First-principles data

Crystal & Functional & Calculated TASK lowest direct band gap minus fundamental band gap [eV] \\
\hline
Ruddlesden–Popper Sr$_3$Ti$_2$O$_7$ & TASK & 0.26 \\